Simulation summary

CuZn2InS4 (space group Pmn21)
functional: HSE06 hybrid DFT
ΔHf: -0.80 eV/atom

BeClF (space group P212121)
functional: r2SCAN, harmonic
min ω_opt(Γ) (r2SCAN, < 0 if imaginary): 59 1/cm
frequency of the top phonon branch at Γ at the r2SCAN level, ignoring LO-TO splitting: 833 1/cm
min. cell-doubling phonon freq. (r2SCAN, imaginary as negative): 44 1/cm
r2SCAN most negative phonon frequency (0 if no imaginary modes): 0 1/cm
highest phonon frequency calculated with r2SCAN: 894 1/cm
mean phonon wavenumber at the r²SCAN level: 375 1/cm

YZrN (space group R3m), ISPIN = 1
functional: rev-vdW-DF2
cell volume per atom: 18.1 Å³/atom

Nb2Ni3CdSn3 (space group C222)
functional: r2SCAN meta-GGA
ΔHf: -0.25 eV/atom